First-principles data

DFT (PBEsol) run on MoSTe, neutral Te vacancy in a sheet, 36-atom cell finished: computed maximum bandgap in the neighbourhood of the Fermi energy = 0.621 eV, computed energy of the lowest unoccupied state relative to the highest occupied state = 0.621 eV
DFT (PBE) run on SrCO3 in Pnma, #62, (110)-oriented surface, film thickness 8.4 Å finished: E_vac − E_VBM = 5.3 eV
MACE-MPA-0 (machine-learned potential) run on rutile TiO2 in P42/mnm, (100) surface, 11.6 Å film finished: E_surf = 0.6 J m-2 [experiment: TiO2 (rutile, P42/mnm): mean surface energy 2.2 J/m² (anhydrous surface)]
DFT (PBE) run on ordered Sn0.2Ge0.8S0.2Te0.8 in Cm, #8, neutral v_Ge center (site 1 of 4), relative to the pure elements, supercell of 30 atoms finished: defect formation energy = 0.7 eV
rSCAN run on ordered Ba0.5Sr0.5HfO3 in Cmcm, #63 (remark: doubtful) finished: reciprocal of the direction-averaged inverse hole effective mass = 2.039 mₑ
PBE+D3(BJ) run on BiSb3Se2Te4 in Pm, sheet, 2 layers finished: me* = 0.09 mₑ
rev-vdW-DF2 run on orthorhombic MoGe2, (001)-oriented surface, film thickness 4.3 Å (remark: doubtful: it includes the strain energy of another functional's geometry) finished: E_surf = 2.3 J m-2
r2SCAN meta-GGA run on Cs5Sr2Sb3 in I4/mmm, #139, (100)-oriented surface, film thickness 8.8 Å finished: vacuum work function = 2.1 eV
r2SCAN meta-GGA run on ordered Ga0.8Al0.2P0.4As0.6 in R3m, #160, (11-20)-oriented surface, film thickness 7.8 Å finished: electron affinity = 4.1 eV
DFT (PBE) run on TiAl2 in Cmmm, #65 finished: N(E) within ~0.2 eV of EF = 0.440 states/eV per atom
DFT (PBE) run on In3AsSb2 in P3m1, #156 (remark: doubtful) finished: N(E) within ~0.4 eV of EF = 0.055 states/eV per atom
DFT (PBEsol) run on AuP2I in Pmma finished: ρ_calc = 6.823 g/cc, mean nearest-neighbour distance = 2.457 Å, a-axis lattice constant = 12.06 Å, b = 3.652 Å, length of lattice vector c = 4.264 Å, average bond length from P to its 3 closest atoms = 2.326 Å
PET-OMAD-S (machine-learned potential) run on Li3In in I4/mmm, #139 finished: volume per atom = 18 Å3/atom
r2SCAN meta-GGA run on AlIn5WO12 in P1, #1 (remark: doubtful) finished: reciprocal of the direction-averaged inverse hole effective mass = 3.105 mₑ
SevenNet-l3i5+D3(BJ) (machine-learned potential) run on Sb6Se4Te5 in P1, #1, neutral Sb_Te center (site 4 of 5), relative to the pure elements, supercell of 30 atoms finished: defect formation energy = 0.4 eV
DFT (PBEsol) run on ordered Hf0.5Zr0.5GeO4 in I-4, #82 (remark: doubtful) finished: reciprocal of the direction-averaged inverse hole effective mass = 1.394 mₑ
BLYP run on Ru2CoPtAl4 in P4/mmm, #123 finished: N(E) within ~0.2 eV of EF = 0.390 states/eV per atom
DFT (PBEsol) run on LaPt4In in I-4m2, #119, neutral v_In center, (001)-oriented, in-plane biaxial strain of +1%, supercell size 24 atoms finished: mean outward displacement of first-shell atoms from the defect site = -0.020 Å, largest displacement of a host atom = 0.242 Å
PBEsol+D3(BJ) run on NaNCO in R3m, #160, neutral v_Na center, 32 atoms/cell finished: computed maximum bandgap in the neighbourhood of the Fermi energy = 4.601 eV, computed energy of the lowest unoccupied state relative to the highest occupied state = 0.000 eV
HSE06 hybrid DFT run on HAl5O8 in P63mc, #186, Zn_Al center (site 2 of 3), site fraction 1/10 finished: computed maximum bandgap in the neighbourhood of the Fermi energy = 5.527 eV, computed energy of the lowest unoccupied state relative to the highest occupied state = 0.000 eV, total spin moment ms of the cell = 1 μB, largest on-site spin moment = 0.257 μB
DFT-LDA run on Sc2AlN3 in P21/m, neutral Sc vacancy (site 1 of 2), 24-atom cell, from the pure elements (remark: doubtful) finished: defect formation energy = 9.7 eV
HSE06@PBE run on antifluorite K2Se in Fm-3m, (111) surface, 17.2 Å film finished: E_vac − E_VBM = 4.0 eV
DFT (PBE) run on fluorite CaF2, neutral H_i center, 24-atom supercell, Ca-rich conditions (remark: doubtful: it includes the strain energy of another functional's geometry) finished: defect formation energy = 2.6 eV
DFT (PBEsol) run on GeP, neutral Ge-on-P antisite (site 3 of 3) in a sheet, 36-atom cell, Ge-rich (remark: doubtful: it includes the strain energy of another functional's geometry) finished: defect formation energy = 1.4 eV
SCAN run on AlGa2B3N6 in Cm, #8, (010)-oriented surface, film thickness 12.9 Å (remark: doubtful: the cells may differ in a second way, such as a distortion that only some of them made, so their differences needn't come from the stated change) finished: computed E_gap = 2.1 eV
vdW-DF-cx run on CdZn5O6 in Pmm2, #25, Ni_Zn center (site 1 of 3), site fraction 1/10 (remark: doubtful: it includes the strain energy of another functional's geometry) finished: substitutional energy = 2.5 eV
rev-vdW-DF2 run on MoSSe, sheet finished: computed maximum bandgap in the neighbourhood of the Fermi energy = 1.507 eV, computed energy of the lowest unoccupied state relative to the highest occupied state = 1.507 eV
r2SCAN meta-GGA run on ordered WSe0.25S1.75, neutral v_S center (site 3 of 3) in a sheet, 36 atoms/cell (remark: doubtful) finished: electron affinity = 4.5 eV
r2SCAN+D3(BJ) run on Hf2ZrS3Se3 in P3m1, #156 finished: ΔHf = -1.7 eV per atom
DFT (PBE) run on SiGe in I-4m2, (100) surface, 7.9 Å film, hydrogen-capped finished: E_vac − E_VBM = 4.6 eV
PBE+D3(BJ) run on ordered In0.5Ga0.5S in R3m, #160, sheet, N = 2 layers finished: energy of cleavage = 0.3 J m-2
DFT-LDA run on RuB2, (100) film, thickness ~7 Å, Co replacing the outermost Ru atoms finished: computed E_gap = 0.0 eV